Simulation summary

Crystal  Space group  Case  Functional  Result
Mg$_2$Al$_5$  #139  under uniaxial strain of -1.2% in the [110] direction  MEAM (force field)  energy relative to the unstrained structure 0.438 meV/atom; uniaxial tensile stress (negative in compression) -0.637 GPa
YScGaN3  Imm2  -  MACE-MPA-0 (machine-learned potential)  volume 12 Å³ per atom